Computed values

| crystal | case | method | remark | result |
|---|---|---|---|---|
| amorphous In-Zn oxide (In:Zn = 2:1) | 11 non-hydroxyl O atoms (those within 4 Å of the defect) at interstitial H (charge -1; as a hydroxyl; nearest metals In at 2.6 Å, Zn at 2.7 Å, In at 2.7 Å, In at 2.7 Å and Zn at 2.8 Å) | r2SCAN meta-GGA | not checked against measurements; a learned potential made the glass; it may ionize in a larger cell; metals trap two of the electrons, and in HSE06 such forms are almost never as stable as charge +1; without the cell's charged background, about 0.2 eV higher per unit of positive charge | site-averaged initial-state O 1s CLBE shift relative to the same sites without the defect -0.07 eV |
| amorphous InGa$_{3}$Zn$_{2}$O$_{8}$ capped with amorphous HfO$_{2}$ | model's 2 O atoms bonded to three Zn and one Ga in the amorphous InGa3Zn2O8 in a stack | PBEsol on HSE06 geometries | atoms' shifts narrowly missed their lab check; one small model of the interface | mean initial-state O 1s BE shift vs. the mean line inside the a-InGa$_{3}$Zn$_{2}$O$_{8}$ 0.10 eV; lowest initial-state contribution to the oxygen 1s chemical shift from the mean peak position inside the amorphous InGa$_{3}$Zn$_{2}$O$_{8}$ 0.01 eV; highest initial-state O 1s CLS from the average line in the interior of the amorphous InGa$_{3}$Zn$_{2}$O$_{8}$ 0.19 eV |
| amorphous phase of In-Ga-Zn-O with 10:1:1 cation stoichiometry | 11 non-hydroxyl O atoms (those within 4 Å of the defect) at interstitial H (charge -1; as a hydroxyl; nearest metals In at 2.5 Å, In at 2.6 Å, In at 2.8 Å, In at 2.8 Å and Zn at 3.4 Å) | r2SCAN meta-GGA | not checked against measurements; a learned potential made the glass; it may ionize in a larger cell; metals trap two of the electrons, and in HSE06 such forms are almost never as stable as charge +1; without the cell's charged background, about 0.2 eV higher per unit of positive charge | site-averaged initial-state O 1s CLBE shift relative to the same sites without the defect -0.06 eV |
| amorphous InGaZnO4 | 11 O atoms (those within 4 Å of the defect) at interstitial H (charge -1; as H on metal; nearest metals Ga at 1.6 Å, Zn at 1.7 Å, In at 2.9 Å, Zn at 3.0 Å and Zn at 3.5 Å) | r2SCAN meta-GGA | not checked against measurements; a learned potential made the glass; usually not the lowest form at this charge; includes a lasting rearrangement of the glass; without the cell's charged background, about 0.2 eV higher per unit of positive charge | site-averaged initial-state O 1s CLBE shift relative to the same sites without the defect -0.04 eV |
| TiN(001)/a-HfO$_{2}$/a-SiO$_{2}$/TiN(001) with 1.7 nm⁻² of excess O | model's 6 O atoms bonded to one Si and one Ti in the amorphous SiO2 in a stack | PBEsol on r²SCAN geometries | atoms' shifts narrowly missed their lab check; one small model of the interface; the shift's zero is unsure by a few tenths of an eV; includes this model's interface dipole | average O 1s binding energy shift without final-state screening, with zero at the mean line in amorphous HfO$_{2}$ at a distance of 3 to 5.5 Å from the metal -0.81 eV; lowest O 1s binding energy shift in the initial-state approximation, relative to the average binding energy in amorphous HfO$_{2}$ at 3–5.5 Å from the metal -0.95 eV; maximum initial-state O 1s core-level shift relative to the mean line in amorphous HfO$_{2}$ 3 to 5.5 Å from the metal -0.69 eV |
| Hf0.5Zr0.5O2/SiO2 on Si(001) | model's 2 O atoms bonded to one Hf, one Si and one Zr in the amorphous SiO2 on the channel's lower face in a stack | PBEsol on HSE06 geometries | atoms' shifts narrowly missed their lab check; one small model of the interface; includes this model's interface dipole | average initial-state O 1s XPS shift from the mean binding energy inside the amorphous SiO$_{2}$ on the top side of the channel 0.15 eV; min. initial-state O 1s CLS w.r.t. the average BE within a-SiO$_{2}$ on the upper channel face 0.07 eV; max. initial-state O 1s BE shift vs. the mean line inside a-SiO$_{2}$ on the channel's top face 0.23 eV |
| a-In-Ga-O (cation ratio In:Ga = 3:1) | 14 non-hydroxyl O atoms (those within 4 Å of the defect) at interstitial H (charge -1; as a hydroxyl; nearest metals Ga at 2.5 Å, Ga at 2.5 Å, In at 2.5 Å, In at 2.6 Å and In at 2.7 Å) | r2SCAN meta-GGA | not checked against measurements; a learned potential made the glass; metals trap two of the electrons, and in HSE06 such forms are almost never as stable as charge +1; without the cell's charged background, about 0.2 eV higher per unit of positive charge | site-averaged initial-state O 1s CLBE shift relative to the same sites without the defect -0.03 eV |
| amorphous phase of In-Ga-Zn-O with 4:2:3 cation stoichiometry | 12 O atoms (those within 4 Å of the defect) at an O vacancy (charge +2; the missing O was bonded to 1 In, 1 Ga and 1 Zn; nearest metals Zn at 2.1 Å, Ga at 2.4 Å, In at 2.5 Å, In at 3.0 Å and Zn at 3.0 Å) | r2SCAN meta-GGA | not checked against measurements; a learned potential made the glass; without the cell's charged background, about 0.2 eV higher per unit of positive charge | site-averaged initial-state O 1s CLBE shift relative to the same sites without the defect 0.09 eV |
| amorphous phase of In-Ga-Zn-O with 1:3:2 cation stoichiometry | 12 O atoms (those within 4 Å of the defect) at an O vacancy (charge 0; the missing O was bonded to 2 In and 1 Ga; nearest metals In at 1.6 Å, Ga at 1.9 Å, In at 2.0 Å, Ga at 3.2 Å and Ga at 3.2 Å) | r2SCAN meta-GGA | not checked against measurements; a learned potential made the glass | site-averaged initial-state O 1s CLBE shift relative to the same sites without the defect 0.13 eV |
| amorphous phase of In-Ga-Zn-O with 1:1:2 cation stoichiometry | 12 non-hydroxyl O atoms (those within 4 Å of the defect) at interstitial H (charge -1; as a hydroxyl; nearest metals Zn at 2.5 Å, In at 2.6 Å, Zn at 2.6 Å, Zn at 2.9 Å and Zn at 3.0 Å) | r2SCAN meta-GGA | not checked against measurements; a learned potential made the glass; it may ionize in a larger cell; metals trap two of the electrons, and in HSE06 such forms are almost never as stable as charge +1; includes a lasting rearrangement of the glass; without the cell's charged background, about 0.2 eV higher per unit of positive charge | site-averaged initial-state O 1s CLBE shift relative to the same sites without the defect 0.02 eV |
| amorphous phase of In-Ga-Zn-O with 5:1:6 cation stoichiometry | 10 non-hydroxyl O atoms (those within 4 Å of the defect) at interstitial H (charge -1; as a hydroxyl; nearest metals Zn at 2.4 Å, Ga at 2.5 Å, Zn at 2.6 Å, In at 2.8 Å and In at 3.0 Å) | r2SCAN meta-GGA | not checked against measurements; a learned potential made the glass; it may ionize in a larger cell; metals trap two of the electrons, and in HSE06 such forms are almost never as stable as charge +1; without the cell's charged background, about 0.2 eV higher per unit of positive charge | site-averaged initial-state O 1s CLBE shift relative to the same sites without the defect -0.10 eV |
| a-Ga-Zn-O (cation ratio Ga:Zn = 5:1) | 12 O atoms (those within 4 Å of the defect) at an O vacancy (charge 0; the missing O was bonded to 3 Ga; nearest metals Ga at 1.5 Å, Ga at 1.9 Å, Ga at 2.5 Å, Ga at 3.1 Å and Ga at 3.5 Å) | r2SCAN meta-GGA | not checked against measurements; a learned potential made the glass | site-averaged initial-state O 1s CLBE shift relative to the same sites without the defect -0.16 eV |
| amorphous In-Ga-Zn oxide (In:Ga:Zn = 1:3:6) | 15 O atoms (those within 4 Å of the defect) at an O vacancy holding two H (charge 0; as two H on metals; the missing O was bonded to 1 Ga and 3 Zn; nearest metals Ga at 1.9 Å, Zn at 2.0 Å, Zn at 2.0 Å, Zn at 2.3 Å and Ga at 3.4 Å) | r2SCAN meta-GGA | not checked against measurements; a learned potential made the glass | site-averaged initial-state O 1s CLBE shift relative to the same sites without the defect 0.01 eV |
| a-Ga-Zn-O (cation ratio Ga:Zn = 1:5) | 13 non-hydroxyl O atoms (those within 4 Å of the defect) at interstitial H (charge -1; as a hydroxyl; nearest metals Zn at 2.4 Å, Zn at 2.4 Å, Zn at 2.4 Å, Ga at 2.9 Å and Zn at 2.9 Å) | r2SCAN meta-GGA | not checked against measurements; a learned potential made the glass; metals trap two of the electrons, and in HSE06 such forms are almost never as stable as charge +1; without the cell's charged background, about 0.2 eV higher per unit of positive charge | site-averaged initial-state O 1s CLBE shift relative to the same sites without the defect 0.08 eV |
| amorphous In-Ga-Zn oxide (In:Ga:Zn = 3:1:2) | 12 O atoms (those within 4 Å of the defect) at an O vacancy holding one H (charge -1; as H on metal; the missing O was bonded to 2 In, 1 Ga and 1 Zn; nearest metals Ga at 1.9 Å, Zn at 1.9 Å, In at 2.1 Å, In at 2.3 Å and In at 3.7 Å) | r2SCAN meta-GGA | not checked against measurements; a learned potential made the glass; metals trap two of the electrons, and in HSE06 such forms are almost never as stable as charge +1; without the cell's charged background, about 0.2 eV higher per unit of positive charge | site-averaged initial-state O 1s CLBE shift relative to the same sites without the defect -0.05 eV |
| amorphous phase of In-Ga-Zn-O with 2:2:1 cation stoichiometry | 12 non-hydroxyl O atoms (those within 4 Å of the defect) at interstitial H (charge -1; as a hydroxyl; nearest metals Zn at 2.5 Å, In at 2.6 Å, In at 2.6 Å, Zn at 2.9 Å and Ga at 3.0 Å) | r2SCAN meta-GGA | not checked against measurements; a learned potential made the glass; metals trap two of the electrons, and in HSE06 such forms are almost never as stable as charge +1; includes a lasting rearrangement of the glass; without the cell's charged background, about 0.2 eV higher per unit of positive charge | site-averaged initial-state O 1s CLBE shift relative to the same sites without the defect -0.08 eV |
| Al$_{2}$O$_{3}$ on the Ga-terminated GaAs(001) surface | model's 2 O atoms bonded to one Al and one Ga in the amorphous Al2O3 in a stack | PBEsol on HSE06 geometries | atoms' shifts narrowly missed their lab check; one small model of the interface | mean initial-state O 1s BE shift vs. the mean line inside the a-Al$_{2}$O$_{3}$ -1.28 eV; lowest initial-state contribution to the oxygen 1s chemical shift from the mean peak position inside the amorphous Al$_{2}$O$_{3}$ -1.36 eV; highest initial-state O 1s CLS from the average line in the interior of the amorphous Al$_{2}$O$_{3}$ -1.20 eV |
| amorphous phase of In-Ga-Zn-O with 1:4:1 cation stoichiometry | 13 non-hydroxyl O atoms (those within 4 Å of the defect) at interstitial H (charge +1; as a hydroxyl; nearest metals Ga at 2.4 Å, Ga at 2.5 Å, Ga at 2.6 Å, Ga at 2.6 Å and In at 2.7 Å) | r2SCAN meta-GGA | not checked against measurements; a learned potential made the glass; without the cell's charged background, about 0.2 eV higher per unit of positive charge | site-averaged initial-state O 1s CLBE shift relative to the same sites without the defect 0.16 eV |
| amorphous In$_{2}$O$_{3}$ | 14 O atoms (those within 4 Å of the defect) at an O vacancy (charge +2; the missing O was bonded to 3 In; nearest metals In at 2.5 Å, In at 2.7 Å, In at 2.8 Å, In at 2.9 Å and In at 3.6 Å) | r2SCAN meta-GGA | not checked against measurements; a learned potential made the glass; without the cell's charged background, about 0.2 eV higher per unit of positive charge | site-averaged initial-state O 1s CLBE shift relative to the same sites without the defect 0.17 eV |
| amorphous In-Zn oxide (In:Zn = 1:2) | 12 non-hydroxyl O atoms (those within 4 Å of the defect) at interstitial H (charge -1; as a hydroxyl; nearest metals Zn at 2.3 Å, Zn at 2.4 Å, Zn at 2.5 Å, In at 2.8 Å and Zn at 3.0 Å) | r2SCAN meta-GGA | not checked against measurements; a learned potential made the glass; metals trap two of the electrons, and in HSE06 such forms are almost never as stable as charge +1; without the cell's charged background, about 0.2 eV higher per unit of positive charge | site-averaged initial-state O 1s CLBE shift relative to the same sites without the defect -0.16 eV |
| amorphous In-Ga-Zn oxide (In:Ga:Zn = 4:1:1) | 13 O atoms (those within 4 Å of the defect) at an O vacancy (charge +2; the missing O was bonded to 3 In and 1 Zn; nearest metals In at 2.4 Å, In at 2.4 Å, In at 2.5 Å, Zn at 2.5 Å and Zn at 3.2 Å) | r2SCAN meta-GGA | not checked against measurements; a learned potential made the glass; without the cell's charged background, about 0.2 eV higher per unit of positive charge | site-averaged initial-state O 1s CLBE shift relative to the same sites without the defect 0.23 eV |
| a-Ga-Zn-O (cation ratio Ga:Zn = 1:1) | 11 O atoms (those within 4 Å of the defect) at an O vacancy (charge 0; the missing O was bonded to 2 Ga and 2 Zn; nearest metals Zn at 1.7 Å, Ga at 1.8 Å, Ga at 1.8 Å, Zn at 2.6 Å and Zn at 3.1 Å) | r2SCAN meta-GGA | not checked against measurements; a learned potential made the glass | site-averaged initial-state O 1s CLBE shift relative to the same sites without the defect 0.04 eV |
| La-doped HfO$_{2}$/SiO$_{2}$ bilayer on the Si(001) substrate | model's 5 O atoms bonded to one Hf, one La and one Si in the amorphous HfO2 in a stack | PBEsol on HSE06 geometries | atoms' shifts narrowly missed their lab check; one small model of the interface; includes this model's interface dipole | average initial-state O 1s XPS shift from the mean binding energy inside the amorphous SiO$_{2}$ on the top side of the channel -0.45 eV; min. initial-state O 1s CLS w.r.t. the average BE within a-SiO$_{2}$ on the upper channel face -0.94 eV; max. initial-state O 1s BE shift vs. the mean line inside a-SiO$_{2}$ on the channel's top face -0.10 eV |
| amorphous Ga$_{2}$O$_{3}$ | 19 O atoms (those within 4 Å of the defect) at an O vacancy holding two H (charge 0; as two H on metals; the missing O was bonded to 3 Ga; nearest metals Ga at 1.8 Å, Ga at 1.8 Å, Ga at 2.5 Å, Ga at 3.1 Å and Ga at 3.5 Å) | r2SCAN meta-GGA | not checked against measurements; a learned potential made the glass | site-averaged initial-state O 1s CLBE shift relative to the same sites without the defect 0.06 eV |
| a-In-Zn-O (cation ratio In:Zn = 1:3) | 11 non-hydroxyl O atoms (those within 4 Å of the defect) at interstitial H (charge +1; as a hydroxyl; nearest metals Zn at 2.2 Å, Zn at 2.3 Å, In at 2.7 Å, In at 2.8 Å and Zn at 2.9 Å) | r2SCAN meta-GGA | not checked against measurements; a learned potential made the glass; without the cell's charged background, about 0.2 eV higher per unit of positive charge | site-averaged initial-state O 1s CLBE shift relative to the same sites without the defect 0.10 eV |
| amorphous In-Ga-Zn oxide (In:Ga:Zn = 2:1:1) | 13 O atoms (those within 4 Å of the defect) at an O vacancy (charge 0; the missing O was bonded to 1 In, 1 Ga and 1 Zn; nearest metals Zn at 1.5 Å, Ga at 1.7 Å, In at 2.1 Å, Ga at 2.9 Å and Zn at 3.5 Å) | r2SCAN meta-GGA | not checked against measurements; a learned potential made the glass | site-averaged initial-state O 1s CLBE shift relative to the same sites without the defect -0.07 eV |
| amorphous SiO$_{2}$ capped with amorphous HfO$_{2}$ | model's 48 O atoms bonded to three Hf in the amorphous HfO2 in a stack | PBEsol on HSE06 geometries | atoms' shifts narrowly missed their lab check; one small model of the interface | mean initial-state O 1s BE shift vs. the mean line inside the a-HfO$_{2}$ -0.04 eV; lowest initial-state contribution to the oxygen 1s chemical shift from the mean peak position inside the amorphous HfO$_{2}$ -0.46 eV; highest initial-state O 1s CLS from the average line in the interior of the amorphous HfO$_{2}$ 0.42 eV |
| a-In-Ga-O (cation ratio In:Ga = 1:1) | 13 O atoms (those within 4 Å of the defect) at an O vacancy (charge +2; the missing O was bonded to 2 In and 1 Ga; nearest metals In at 2.1 Å, In at 2.7 Å, Ga at 3.0 Å, Ga at 3.1 Å and Ga at 3.2 Å) | r2SCAN meta-GGA | not checked against measurements; a learned potential made the glass; includes a lasting rearrangement of the glass; without the cell's charged background, about 0.2 eV higher per unit of positive charge | site-averaged initial-state O 1s CLBE shift relative to the same sites without the defect -0.04 eV |
| amorphous phase of In-Ga-Zn-O with 1:2:1 cation stoichiometry | 12 non-hydroxyl O atoms (those within 4 Å of the defect) at interstitial H (charge +1; as a hydroxyl; nearest metals In at 2.5 Å, Ga at 2.5 Å, In at 2.6 Å, Ga at 3.0 Å and Ga at 3.0 Å) | r2SCAN meta-GGA | not checked against measurements; a learned potential made the glass; includes a lasting rearrangement of the glass; without the cell's charged background, about 0.2 eV higher per unit of positive charge | site-averaged initial-state O 1s CLBE shift relative to the same sites without the defect 0.07 eV |
| amorphous HfO2 on amorphous In3GaZn2O8 | model's 3 O atoms bonded to two Zn, one Ga and one In in the amorphous In3GaZn2O8 in a stack | PBEsol on HSE06 geometries | atoms' shifts narrowly missed their lab check; one small model of the interface | mean initial-state O 1s BE shift vs. the mean line inside the a-In$_{3}$GaZn$_{2}$O$_{8}$ 0.06 eV; lowest initial-state contribution to the oxygen 1s chemical shift from the mean peak position inside the amorphous In$_{3}$GaZn$_{2}$O$_{8}$ -0.28 eV; highest initial-state O 1s CLS from the average line in the interior of the amorphous In$_{3}$GaZn$_{2}$O$_{8}$ 0.27 eV |
| a-In-Ga-O (cation ratio In:Ga = 2:1) | 13 O atoms (those within 4 Å of the defect) at interstitial H (charge -1; as H on metal; nearest metals In at 1.8 Å, In at 2.2 Å, Ga at 2.3 Å, In at 2.6 Å and Ga at 3.5 Å) | r2SCAN meta-GGA | not checked against measurements; a learned potential made the glass; usually not the lowest form at this charge; without the cell's charged background, about 0.2 eV higher per unit of positive charge | site-averaged initial-state O 1s CLBE shift relative to the same sites without the defect -0.05 eV |
| amorphous In-Ga-Zn oxide (In:Ga:Zn = 5:1:3) | 12 O atoms (those within 4 Å of the defect) at an O vacancy holding one H (charge +1; as H on metal; the missing O was bonded to 3 In and 1 Zn; nearest metals Zn at 1.8 Å, In at 2.2 Å, In at 2.3 Å, In at 2.5 Å and In at 3.6 Å) | r2SCAN meta-GGA | not checked against measurements; a learned potential made the glass; without the cell's charged background, about 0.2 eV higher per unit of positive charge | site-averaged initial-state O 1s CLBE shift relative to the same sites without the defect 0.16 eV |